Calculated properties

Formula  Symmetry  Case  Theory  Ionization energy [eV]
cubic silicon dicarbodiimide (Si(CN2)2)  Pn-3m  (111) facet  DFT-r2SCAN  4.70
Mg2CdTeSe2  P3m1  (11-20) surface  r2SCAN+rVV10  5.68